DFT results

compound & symmetry & system & method & remark & result \\
\hline
PbNiO3 & R3c & - & r2SCAN+U & - & magnetic moment per atom 0.00 μ_B/atom \\
YPt & Cmcm & - & DFT-r2SCAN & - & magnetic moment per atom 0.00 μ_B/atom \\
Zr3BN5 & P4/ncc & - & DFT-r2SCAN & - & density ρ 6.46 g/cm³; formation energy with respect to competing phases 209 meV atom⁻¹; cohesive energy Ec 6.75 eV/atom \\
MgS4ScV & Cm & - & r2SCAN+rVV10 & - & maximum local magnetic moment 1.72 μB; magnetization 0.17 T \\
CaGeSr & Pnma & - & DFT-HSE06 & - & calculated direct band gap 0.88 eV; calculated band gap with SOC 0.86 eV \\
TaAs & P63/mmc & - & DFT-r2SCAN & - & average volume per atom 17.6 Å³ per atom \\
S6Si2Zr & P21/c & - & r2SCAN+rVV10 & - & ΔEf -1.09 eV/atom \\
Al3As9Be6Ca2Mg & P63 & - & DFT-r2SCAN & - & ΔEf -0.57 eV/atom \\
Li2Tl2SiTe4 & Ibam & - & r2SCAN+rVV10 & - & magnetic moment per atom 0.00 μ_B/atom \\
NiO3Pd2 & C2/m & - & r2SCAN+U & - & maximum local magnetic moment 1.62 μB; magnetization 0.02 T; absolute spin polarisation at the Fermi level 38 %; energy by which FM order is favored over the best competing order -36 meV per magnetic atom \\
Ga15Ni26Ta37 & C2/m & NM calculation & DFT-r2SCAN & - & density ρ 13.71 g/cm³; cohesive energy Ec 6.22 eV/atom; density of states at the Fermi energy 0.765 per eV per atom \\
CuInO(AsO4) & P-1 & - & r2SCAN+rVV10 & - & ΔEf -1.43 eV/atom \\
Cu5OsTe2Ti16 & P1 & - & HSE06+D3 & - & average volume per atom 15.1 Å³ per atom \\
Ga2O4SnV & P-1 & - & r2SCAN+U+rVV10 & - & ΔEf -1.88 eV/atom \\
Pt4Si & Pmma & - & DFT-r2SCAN & - & density ρ 17.44 g/cm³; formation energy with respect to competing phases 1 meV atom⁻¹; cohesive energy Ec 5.96 eV/atom; density of states at the Fermi energy 0.61 per eV per atom \\
MgO3Ta & Pbca & - & DFT-r2SCAN & - & magnetic moment per atom 0.00 μ_B/atom \\
FeNb2O7 & P-1 & - & r2SCAN+U+rVV10 & - & maximum local magnetic moment 3.89 μB; magnetization 0.04 T; energy by which FM order is favored over the best competing order -81 meV per magnetic atom \\
Cu2N3RhSr & Pmm2 & - & DFT-r2SCAN & - & average volume per atom 15.0 Å³ per atom \\
GeIr2O6 & P-421m & - & DFT-r2SCAN & - & ΔEf -1.22 eV/atom \\
beryllium oxide & I41md & - & DD-r2SCANH & - & energy by which the lowest direct gap exceeds the band gap with the DD-r2SCANH functional 0.82 eV \\
Cd2Cu2O5 & Pna21 & - & DFT-r2SCAN & - & ΔEf -0.96 eV/atom \\
Nd2Cu3O6 & C2/m & - & a learned potential, on a structure that the potential relaxed and DFT didn't & - & volume of the MLFF-optimized structure without DFT optimization 12.14 Å³ per atom; MLFF formation energy E_form of the MLFF-optimised structure without DFT re-optimisation -2.101 eV/atom; ΔE_MLIP vs. competing phases (MLIP-relaxed, not DFT-relaxed) 49 meV atom⁻¹ \\
ammonium copper trifluoride & Pna21 & - & DFT-r2SCAN & - & ΔEf -1.25 eV/atom \\
CsSe3V3 & P21/m & - & r2SCAN+rVV10 & the magnetic order is undecided & maximum local magnetic moment 1.50 μB; magnetization 0.00 T; absolute spin polarisation at the Fermi level 0.00 % \\